compound, symmetry, functional, result, experiment
2H-MoS2, P6_3/mmc, r2SCAN+rVV10 shifted to the HSE06 gap, refractive index for 589 nm light polarised normal to the c axis 4.98; index of refraction along c at a wavelength of 589 nm 3.13, "refractive index 4.336 (2H, at 852 nm, in the basal plane), refractive index 4.7 (hexagonal, at 589 nm, single value for anisotropic crystal)"
BaPuCl4, C2/c, r2SCAN+rVV10, ΔH_f -2.7 eV/atom, -
ThTe2Cl2, C2/m, r2SCAN+rVV10, reflectance (λ = 450 nm) 29 %; reflectance (λ = 550 nm) 36 %; reflectance (λ = 633 nm) 36 %; reflectance (λ = 650 nm) 35 %, -
ScMn5Al7, Imm2, r2SCAN meta-GGA, ΔH_f -0.3 eV/atom, -
Ba2OsN4, P2_1/m, r2SCAN+SOC, valence-band spin splitting 0.00 meV; coefficient α of the SOC-induced valence-band spin splitting 0.00 eV Å; spin-orbit-induced spin splitting in the conduction band 0.00 meV; conduction-band spin-splitting coefficient α 0.00 eV Å, -
CuGeP2, I-42d, r2SCAN meta-GGA, D(E_F) 0.55 per eV per atom, -
C18H14FNO3S, P-1, r2SCAN+rVV10, C 2p electron count per atom (filled states) 2.8; mean energy of the filled carbon 2p states measured from the valence band edge -4.76 eV; H 1s electron count per atom (filled states) 0.7; mean energy of the filled hydrogen 1s states measured from the valence band edge -5.86 eV; O 2p electron count per atom (filled states) 4.6; mean energy of the filled oxygen 2p states measured from the valence band edge -4.10 eV, -
SmPtSn, P-62m, r2SCAN meta-GGA, interband contribution to ε_2 at 0.5 eV 10; interband contribution to ε_2 at 0.75 eV 11; interband contribution to ε_2 at 1 eV 16; interband contribution to ε_2 at 1.25 eV 26; interband contribution to ε_2 at 1.5 eV 27; interband contribution to ε_2 at 2 eV 20, -